Calculated properties

aluminum-terminated (0001) surface of P6322 Al₅W, flat and clean, (1×1) surface cell / PBEsol+SOC + Boltzmann transport (remark: the same calculation in r2SCAN missed its lab check on pure metals) / degree of diffuse electron scattering, 1 - p (0 when purely specular): 0.007 / dρ/d(1/t) per surface in the thick-film limit: 0.29 μΩ cm nm / complement of the specularity parameter, 1 - p, before structural relaxation (0 for specular scattering): 0.016 / (ρ − ρ_bulk)·d per surface of a thick film in the fully diffuse limit: 40.96 μΩ cm nm
fcc Al(111) with 8.1 nm⁻² of F, randomly deposited and then annealed, 2-sample average, 111 Å² lateral cell / LAK + Boltzmann transport (remark: the same calculation in r2SCAN missed its lab check) / degree of diffuse electron scattering, 1 - p (0 when purely specular): 0.867 / dρ/d(1/t) per surface in the thick-film limit: 8.38 μΩ cm nm
Si-terminated fluorite CoSi2(111) with one adsorbed H atom per cell, cut with its top layer 0.77 Å above the next (Co) layer, 147 Å² surface cell / PBEsol + Boltzmann transport (remark: the same calculation in r2SCAN missed its lab check on pure metals) / degree of diffuse electron scattering, 1 - p (0 when purely specular): 0.384 / dρ/d(1/t) per surface in the thick-film limit: 7.14 μΩ cm nm / σd (diffuse scattering, per defect): 7.3 Å² / ρt (defective) − ρt (clean), scaled to an areal defect density of 1 nm⁻²: 1.36 μΩ cm nm
Al-terminated CsCl-type NiAl(100) with a flat, clean surface, primitive surface cell / r2SCAN + Boltzmann transport (remark: this method missed its lab check on pure metals) / degree of diffuse electron scattering, 1 - p (0 when purely specular): 0.025 / dρ/d(1/t) per surface in the thick-film limit: 0.29 μΩ cm nm / complement of the specularity parameter, 1 - p, before structural relaxation (0 for specular scattering): 0.021 / (ρ − ρ_bulk)·d per surface of a thick film in the fully diffuse limit: 11.37 μΩ cm nm
clean, atomically flat MnP-type NiSi(010) surface, surface cell area 114 Å² / LAK + Boltzmann transport (remark: the same calculation in r2SCAN missed its lab check on pure metals) / degree of diffuse electron scattering, 1 - p (0 when purely specular): 0.400 / current-direction-averaged slope of film resistivity versus inverse thickness per surface, thick-film limit: 8.69 μΩ cm nm / dρ/d(1/t) per surface in the thick-film limit, J ∥ [100]: 4.91 μΩ cm nm / dρ/d(1/t) per surface in the thick-film limit, J ∥ [001]: 12.48 μΩ cm nm / complement of the specularity parameter, 1 - p, before structural relaxation (0 for specular scattering): 0.329 / (ρ − ρ_bulk)·d per surface of a thick film in the fully diffuse limit: 21.75 μΩ cm nm
fcc Ir(111) with 7.8 O atoms per nm², deposited at random and annealed, mean of 2 samples, 102 Å² surface cell / LAK + Boltzmann transport (remark: the same calculation in r2SCAN missed its lab check) / degree of diffuse electron scattering, 1 - p (0 when purely specular): 0.936 / dρ/d(1/t) per surface in the thick-film limit: 5.54 μΩ cm nm